{"compound": "hexagonal YbEuSi4N7", "space_group": "P63mc, no. 186", "method": "DFT-r2SCAN", "Re(ε) at 633 nm": 5.5, "imaginary relative permittivity (2nk) at 633 nm": 0.10}
{"compound": "tetragonal ScY2Ge2", "space_group": "P4/mbm, no. 127", "method": "DFT-r2SCAN", "average volume per atom [Å³ per atom]": 22.9}
{"compound": "Ca2LaCuSe4", "space_group": "Cmcm", "method": "r2SCAN+rVV10 shifted to the HSE06 gap", "refractive index n (λ → ∞)": 2.56, "high-frequency dielectric constant": 6.57, "refractive index n (λ = 589 nm)": 2.80, "birefringence Δn at long wavelengths": 0.115, "double refraction for 589 nm light": 0.153, "direct optical absorption onset E_onset at 1 μm⁻¹ [eV]": 2.47}
{"compound": "monoclinic Rb2SiTeSe2", "space_group": "C2/m, no. 12", "method": "r2SCAN+rVV10", "ΔE_hull [meV per atom]": 1, "E_coh [eV/atom]": 3.43, "density ρ [g/cm³]": 3.84, "formation energy with SOC [eV/atom]": -1.027}
{"compound": "tetragonal GaIr2Ni5Si2", "space_group": "P4/mbm, no. 127", "method": "DFT-r2SCAN", "enthalpy of formation [eV/atom]": -0.38}
{"compound": "tetragonal Sn3CuPt4La2", "space_group": "P-4m2, no. 115", "method": "DFT-r2SCAN", "reflectance dip wavelength [nm]": 400, "R_min at the reflectivity dip [%]": 34}
{"compound": "tetragonal AuBa8P5", "space_group": "I-4, no. 82", "method": "r2SCAN+rVV10", "G [GPa]": 20.1, "Young's modulus E [GPa]": 50.5, "Poisson's ratio": 0.26, "density ρ [g/cm³]": 5.19, "K [GPa]": 34.8, "universal anisotropy factor AU": 0.44}
{"compound": "CuNi2S3", "space_group": "Fdd2", "method": "DFT-r2SCAN", "average volume per atom [Å³ per atom]": 16.6}